First-principles data

According to r2SCAN+rVV10, CF2 adsorbed on GaN(10-10), with one F on each top Ga and one H on each top N (1.01 intact molecules per nm²) (remark: at best metastable, as a reacted form is lower in r2SCAN+rVV10; a bond of the surface opens) has a shortest C(adsorbate)-Ga(surface) bond length of 1.95 Å, a shortest C(adsorbate)-N(surface) bond length of 1.44 Å and a largest C-F bond length change upon adsorption of 0.069 Å.